* Si(100)-(2×1), with one OH and one H on each dimer, and every OH on the same side of the row versus methylated amorphous SiO2 (a model of SiOCH), with 2.8 Si-CH3 and 1.4 OH per nm², initial uptake of tricarbonyl(2,3-dimethylbutadiene)ruthenium with no inhibitor, precursor partial pressure 10 Pa: transition-state theory on rev-vdW-DF2//r2SCAN+rVV10 (no better than guessing on published processes) (remark: this method missed its lab check on sticking probabilities; first steps on ideal surfaces, not a film's selectivity; one patch of a glass that a learned potential made; the limits are for a further step that takes 1 s or no time; the slab may have a lower form; this approach missed its lab check on selectivity; uptake on SiOCH may be too low) lower limit of log10 of the uptake rate on hydroxylated Si over that on SiOCH (150 °C) -2.8, lower limit of log10 of the uptake rate on hydroxylated Si over that on SiOCH (250 °C) -3.6, lower limit of log10 of the uptake rate on hydroxylated Si over that on SiOCH (350 °C) -2.7, upper limit of log10 of the uptake rate on hydroxylated Si over that on SiOCH (150 °C) -0.8, upper limit of log10 of the uptake rate on hydroxylated Si over that on SiOCH (250 °C) 1.7, upper limit of log10 of the uptake rate on hydroxylated Si over that on SiOCH (350 °C) 1.9